First-principles data

When the (0 1 0) surface of Ca$_2$LaMoO$_5$N [Cmc2$_1$] is calculated with DFT-r2SCAN, the surface energy per unit area is 0.76 J/m².
When the (0001) surface of CsLi$_3$Ba$_4$As$_3$ [P-6m2] is calculated with r2SCAN+rVV10, the surface energy per unit area is 0.18 J/m².
We ran DFT-r2SCAN on the (0 1 0) surface of KCuTiS$_3$ [Cmcm] and found that its surface energy per unit area is 0.35 J/m².
When the (100) surface of HfGeO4 [I41md] is calculated with DFT-r2SCAN, the surface energy per unit area is 0.89 J/m².
When the (1 0 -1) surface of Rh$_3$Bi$_4$ [C2/m] is calculated with DFT-r2SCAN, the surface energy per unit area is 0.67 J/m².
We ran DFT-r2SCAN on the (1 1 1) surface of Hf$_2$CO [Fd-3m] and found that its surface energy per unit area is 1.91 J/m².
We ran DFT-r2SCAN on the (501) surface of Na [P42/mnm] and found that its surface energy per unit area is 0.24 J/m². Measurements on Na (Im-3m) find a mean surface energy of 0.28 J/m².
When the (10-13) surface of LiSnP [P6$_3$mc] is calculated with r2SCAN+rVV10 (remark: may be polar), the surface energy per unit area is 0.66 J/m².
We ran DFT-r2SCAN on the (101) surface of HfTaN3 [Pnma] and found that its surface energy per unit area is 0.85 J/m².
We ran DFT-r2SCAN on the (010) surface of Zr2Ti19Al39 [Pmmm] and found that its surface energy per unit area is 1.90 J/m².
We ran DFT-r2SCAN on the (100) surface of W2O5 [C2/c] and found that its surface energy per unit area is 0.62 J/m².
We ran DFT-r2SCAN on the (100) surface of Cr2WMo2O12 [Pbcn] and found that its surface energy per unit area is 0.48 J/m².
We ran DFT-r2SCAN on the (11-20) surface of La$_3$Lu$_3$MoSb$_2$ [P-62m] and found that its surface energy per unit area is 0.90 J/m².
When the (0 1 0) surface of TaW$_2$Co$_2$NiB$_3$ [P2$_1$/c] (no spin) is calculated with DFT-r2SCAN, the surface energy per unit area is 3.66 J/m².
We ran DFT-r2SCAN on the (3 1 1) surface of spinel ZnIn$_2$O$_4$ (remark: may be polar) and found that its surface energy per unit area is 1.34 J/m².
We ran DFT-r2SCAN on the (01-15) surface of Ba3B2Te6 [R-3c] (remark: perhaps lowered by a distortion) and found that its surface energy per unit area is 0.26 J/m².